formula, symmetry, system, method, distance between Rh and its nearest neighbor As in the +2 charge state [angstrom], "distance of the Rh atom from the lattice site, charge +2 [angstrom]", distance between Rh and its nearest neighbor As in the +1 charge state [angstrom], "distance of the Rh atom from the lattice site, charge +1 [angstrom]", distance between Rh and its nearest neighbor As in the 0 charge state [angstrom], "distance of the Rh atom from the lattice site, charge 0 [angstrom]"
Al1 As8 Ga7, #216, "substitutional rhodium on the gallium site, atomically ordered alloy, substitution at the 4a Wyckoff site, 4 neighbouring As atoms, average site–As distance 2.46 Å", r²SCAN, 2.38, 0.06, 2.39, 0.01, 2.37, 0.09